Crystal & Space group & Case & Method & Remark & Result \\
\hline
4H-SiC & - & (Mg$_{Si}$–F$_{i}$) defect complex, hexagonal Si site, spin moment 1 μB in charge state -2 and 0 μB in charge state -3 & HISS & one charge is never the lowest (negative U); the pair isn't bound at some charges; such values missed their lab check & vertical PL energy, conduction band electron captured by the defect at q = -2 0.36 eV; Franck-Condon photoionization energy for electron release from charge -3 1.90 eV; vertical emission energy for recombination of a valence band hole with the defect in charge state -3 1.78 eV; vertical photoionisation energy for hole release from charge state -2 3.32 eV \\
alpha-quartz SiO$_{2}$ & P3$_{2}$21 & (C$_{O}$–F$_{O}$) defect complex, total spin moment of 1 μB in the +2 charge state and 0 μB in the +1 charge state, with a metastable structure in the +1 charge state & HSE06 & one charge is never the lowest (negative U); the pair isn't bound at some charges; such energies were too low in their lab check & vertical PL energy, conduction band electron captured by the defect at q = +2 2.77 eV; Franck-Condon photoionization energy for electron release from charge +1 7.39 eV; vertical emission energy for recombination of a valence band hole with the defect in charge state +1 0.43 eV; vertical photoionisation energy for hole release from charge state +2 5.05 eV \\
diamond cubic Si & Fd-3m & Cd$_{Si}$ defect, M$_{tot}$ = 3 μ_B at q = +1, M$_{tot}$ = 2 μ_B at q = 0 & HISS & the spin is unsure; such values missed their lab check & vertical PL energy, conduction band electron captured by the defect at q = +1 0.94 eV; Franck-Condon photoionization energy for electron release from charge 0 1.26 eV; vertical emission energy for recombination of a valence band hole with the defect in charge state 0 0.16 eV; vertical photoionisation energy for hole release from charge state +1 0.47 eV \\
monoclinic HfO$_{2}$ & P2$_{1}$/c & (Ti$_{Hf}$–H$_{i}$) defect complex, total spin moment of 0 μB in the -1 charge state and 1 μB in the -2 charge state, with a metastable structure in the -1 charge state & HISS & one charge is never the lowest (negative U); the pair isn't bound at some charges; the host also self-traps holes; such values missed their lab check & vertical emission energy for recombination of a valence band hole with the defect in charge state -2 2.95 eV; vertical photoionisation energy for hole release from charge state -1 5.29 eV \\
ordered Hf$_{0.5}$Zr$_{0.5}$O$_{2}$ & Pc & Cr$_{Hf}$ defect, M$_{tot}$ = 2 μ_B at q = 0, M$_{tot}$ = 3 μ_B at q = -1 & DD-r²SCAN & such values missed their lab check & vertical PL energy, conduction band electron captured by the defect at q = 0 3.14 eV; Franck-Condon photoionization energy for electron release from charge -1 5.70 eV \\
monoclinic Ga$_{2}$O$_{3}$ & - & (Ca$_{Ga}$–V$_{Ga}$) defect complex, 4-fold O-coordinated Ga site (mean distance 1.84 Å) and 4-fold O-coordinated Ga site (mean distance 1.84 Å), total magnetic moment 4 μB for q = +2 and 3 μB for q = +1, metastable configuration for q = +1 & DD-r²SCAN & it has rearranged away from the named sites; one charge is never the lowest (negative U); the same atoms are lower as another defect; the spin is unsure; the host also self-traps holes; such values missed their lab check & vertical emission energy for recombination of a valence band hole with the defect in charge state +1 0.21 eV; vertical photoionisation energy for hole release from charge state +2 3.02 eV \\
monoclinic ZrO$_{2}$ & P2$_{1}$/c & Sc$_{Zr}$ defect, total spin moment of 2 μB in the +1 charge state and 1 μB in the 0 charge state, with a metastable structure in the 0 charge state & DD-r²SCAN & the same atoms are lower as another defect; such values missed their lab check & vertical PL energy, conduction band electron captured by the defect at q = +1 3.90 eV \\
zinc-blende GaAs & F-43m & Mo$_{i}$ defect, M$_{tot}$ = 2 μ_B at q = +2, M$_{tot}$ = 1 μ_B at q = +1 & DD-r²SCAN & such values missed their lab check & vertical PL energy, conduction band electron captured by the defect at q = +2 0.82 eV; Franck-Condon photoionization energy for electron release from charge +1 1.13 eV; vertical emission energy for recombination of a valence band hole with the defect in charge state +1 0.22 eV; vertical photoionisation energy for hole release from charge state +2 0.53 eV \\
α-Al2O3 & R-3c & Mg on Al's site next to interstitial H, net spin 1 μB at charge +1 and 0 μB at charge 0, in a metastable form at charge +1 & DD-r²SCAN & one charge is never the lowest (negative U); such values missed their lab check & vertical PL energy, conduction band electron captured by the defect at q = +1 6.96 eV; vertical photoionisation energy for hole release from charge state +1 3.19 eV \\
3C-GaP & - & Ge$_{P}$ defect, M$_{tot}$ = 1 μ_B at q = 0, M$_{tot}$ = 0 μ_B at q = -1 & HISS & such values missed their lab check & vertical PL energy, conduction band electron captured by the defect at q = 0 1.83 eV; vertical photoionisation energy for hole release from charge state 0 0.71 eV \\
w-AlN & - & (S$_{N}$–V$_{Al}$) defect complex, M$_{tot}$ = 1 μ_B at q = -1, M$_{tot}$ = 0 μ_B at q = -2 & DD-r²SCAN & such values missed their lab check & vertical PL energy, conduction band electron captured by the defect at q = -1 2.73 eV; Franck-Condon photoionization energy for electron release from charge -2 4.43 eV; vertical emission energy for recombination of a valence band hole with the defect in charge state -2 2.22 eV; vertical photoionisation energy for hole release from charge state -1 3.92 eV \\
rutile (TiO$_{2}$) & - & Re$_{Ti}$ defect, M$_{tot}$ = 3 μ_B at q = 0, M$_{tot}$ = 4 μ_B at q = -1 & HISS & the spin is unsure; depends on the cell's size; the host also self-traps holes; such values missed their lab check & vertical emission energy for recombination of a valence band hole with the defect in charge state -1 2.31 eV \\
beta-Si$_{3}$N$_{4}$ & P6$_{3}$/m & (P$_{Si}$–V$_{N}$) defect complex, at the N site with 3 Si neighbors (average distance 1.74 Å), spin moment 1 μB in the +1 charge state and 0 μB in the 0 charge state & HSE06 & one charge is never the lowest (negative U); such energies were too low in their lab check & vertical PL energy, conduction band electron captured by the defect at q = +1 3.31 eV; Franck-Condon photoionization energy for electron release from charge 0 5.15 eV; vertical emission energy for recombination of a valence band hole with the defect in charge state 0 0.62 eV; vertical photoionisation energy for hole release from charge state +1 2.46 eV \\
c-In$_{2}$O$_{3}$ & - & Co$_{In}$ defect, In site with 6 O ligands, mean bond length 2.18 Å, net spin moment 3 μB when the charge is +1 and 4 μB when it is 0, metastable geometry at charge +1 & HISS & such values missed their lab check & vertical PL energy, conduction band electron captured by the defect at q = +1 1.76 eV \\